Computed values

Crystal & Symmetry & Functional & Remark & Computed band-gap energy [eV] & measured \\
\hline
trigonal NaMo3N4 & P-3m1, #164 & DFT-r2SCAN & - & 0.00 & - \\
orthorhombic SrLa2O4 & Pnma, #62 & DFT-r2SCAN & - & 3.70 & - \\
orthorhombic CaSi2O5 & Pnma, #62 & DFT-HSE06 & - & 6.49 & - \\
Sr3VO4(AsO4) & R3 & DFT-HSE06 & - & 5.61 & - \\
trigonal MgZn3TeS3 & P3m1, #156 & r²SCAN+rVV10 & - & 0.99 & - \\
Be13C5N2 & Cm & DFT-r2SCAN & - & 1.18 & - \\
monoclinic Y7AlSi8O28 & P2, #3 & PBE0 & - & 7.24 & - \\
orthorhombic NaLiCr2O7 & Cmcm, #63 & DFT-HSE06 & - & 3.86 & - \\
SrNd2Al2O7 & I4/mmm & DFT-HSE06 & 4f levels left out & 4.82 & - \\
triclinic Ba3SrC6 & P1, #1 & DFT-HSE06 & - & 1.01 & - \\
tetragonal Ta3NbO4(AsO4)4 & P4, #75 & an optimally tuned hybrid with spin-orbit coupling & - & 5.76 & - \\
TaVMo4 & Cmmm & DFT-r2SCAN & - & 0.00 & - \\
NiRuSbTe3 & P21 & DFT-r2SCAN & - & 0.00 & - \\
rhombohedral indium sesquioxide & - & DFT-HSE06 & - & 2.78 & optical gap = 3.7 eV (corundum (α)) \\